## Sn₂GeCl₈ in P2₁/c
BEEF-vdW results
computed band gap: 1.60 eV